We ran PET-MAD-S 1.6 (machine-learned potential) on Zr2Ta2Si3Ge (Pm, no. 6) and found that its elastic Debye temperature is 376.1 K.

We ran SevenNet-l3i5 (machine-learned potential) on Ru2SiP (Pmc21, no. 26) and found that its elastic Debye temperature is 388.8 K.